{"formula": "InAlPSb", "sg": "P3m1", "case": "biaxially strained by -1% in the (112̄0) plane", "xc": "rev-vdW-DF2", "mean atomic volume [Å³ per atom]": 28}
{"formula": "In5GaAs6", "sg": "P31m", "xc": "rev-vdW-DF2", "theoretical energy band gap [eV]": 0.0}
{"formula": "Na₂ZrMoO₆", "sg": "R3", "xc": "PET-OMAD-S (machine-learned potential)", "mean atomic volume [Å³ per atom]": 12}
{"formula": "HfPtSSe₃", "case": "isolated sheet, in-plane εxx = εyy = +2%", "xc": "DFT-PBE", "strain energy per atom [meV per atom]": 7.567, "average in-plane stress σ2D (+ tensile, − compressive) [N/m]": 1.527}
{"formula": "cubic perovskite PbZrO₃", "xc": "DFT (LDA)", "E_f [eV atom⁻¹]": -2.7}
{"formula": "Ru₃O₈", "sg": "Cmmm", "xc": "WC", "near-Fermi-level density of states (DOS, window half-width ≈ 0.4 eV) [states/eV per atom]": 0.536}
{"formula": "ordered Sn₀.₂₅Ge₀.₇₅", "sg": "R3m", "case": "uniaxial strain ε = -0.5% along [112̄0]", "xc": "MACE-MPA-0 (machine-learned potential)", "strain energy per atom [meV per atom]": 0.149, "uniaxial tensile stress (negative in compression) [GPa]": -0.364}
{"formula": "MnZn₃", "sg": "Pm3̄m", "xc": "DFT-PBEsol", "remark": "not the ground state", "D_calc [g cm⁻³]": 7.995, "mean nearest-neighbor separation [Å]": 2.642, "a [Å]": 3.736, "average distance from the Mn site to its 12 nearest neighbors [Å]": 2.642, "observed": "a = 3.85 Å (L1_2, alpha, stable below 320 C)"}
{"formula": "Ni", "xc": "DFT (LDA)", "total magnetic moment per atom [μB/atom]": 0.6, "observed": "saturation moment per atom 0.6 μB (fcc)"}
{"formula": "NaCl-type RbI", "xc": "HSE06@PBE", "theoretical smallest direct gap [eV]": 4.739, "observed": "band gap 6.1 eV (rocksalt)"}
{"formula": "In₃Ag₃P₂", "sg": "Pmmm", "case": "at the lattice parameters of Na₃Ag₃P₂", "xc": "DFT-PBEsol", "near-Fermi-level density of states (DOS, window half-width ≈ 0.2 eV) [states/eV per atom]": 0.527}
{"formula": "Co₂PdPtCu₄", "sg": "P4mm", "xc": "SevenNet-0 (machine-learned potential)", "GH [GPa]": 45.32, "Young's modulus (Voigt–Reuss–Hill average) [GPa]": 123.6, "c11 [GPa]": 245.8, "c12 [GPa]": 89.74, "c13 [GPa]": 131.2, "c33 [GPa]": 170.9}